According to PBEsol, ordered Mg0.5Zn0.5O in P3m1 (P3m1 order with 50% unlike pairs) has a lattice constant a of 3.264 Å, a lattice constant c of 15.37 Å, a density of 4.273 g/cm³ and a mean distance to the nearest neighbour of 1.971 Å.

At the PBEsol level, hcp rhenium shows a lattice constant a of 2.750 Å, a lattice constant c of 4.445 Å, a density of 21.24 g/cm³ and a mean distance to the nearest neighbour of 2.731 Å. When it is measured, a = 2.762, c = 4.457 Å (hexagonal, 298 K) and the density is 21.02 g/cm³ (hcp, 293 K).

At the PBE level, Sn2Cu2Ag3Pd in Pm shows a lattice constant a of 5.066 Å, a lattice constant b of 4.640 Å, a lattice constant c of 5.899 Å, a density of 9.515 g/cm³, a mean distance to the nearest neighbour of 2.807 Å and a β of the conventional cell of 90.66 °.

At the PBE level, Al3Zr10Sb3 in P-62m shows a lattice constant a of 8.387 Å, a lattice constant c of 5.720 Å, a density of 6.474 g/cm³ and a mean distance to the nearest neighbour of 2.859 Å.